Simulation summary

Compound; Space group; Theory; Result
Fe2AuAl; I4/mmm; r²SCAN; "saturation magnetisation μ_0M_s 1.14 T; spin polarisation P(E_F) -12 %"
Sc2Fe5AlB2; P4/mbm; r²SCAN; "saturation magnetisation μ_0M_s 0.74 T; spin polarisation P(E_F) -42 %"
VNiRuGa; F-43m; r²SCAN; "saturation magnetisation μ_0M_s 0.45 T; spin polarisation P(E_F) 95 %"
LiPbNpBr6; P-31c; r²SCAN+U; saturation magnetisation μ_0M_s 0.16 T